Crystal & Functional & d(Sc–H) of the new bond in the first product [Å] & Mayer's bond order for the new scandium-hydrogen bond in the first-listed product & Hirshfeld partial charge on the Sc atom of the first product [e] & Si-Br distance (new bond, second product) [Å] & Mayer bond order of the second product's new silicon–bromine bond & Hirshfeld (stockholder) charge on the second product's Si atom [e] \\
\hline
the gas-phase ligand exchange ScH2Br + SiH4 → ScH3 + SiH3Br & ωB97X-D3(BJ) & 1.82 & 0.96 & 0.73 & 2.21 & 1.13 & 0.31 \\
vapor-phase ligand metathesis of ScHBr2 with SiH4 giving ScH2Br and SiH3Br & ωB97X-D3(BJ) & 1.80 & 0.96 & 0.69 & 2.21 & 1.13 & 0.31 \\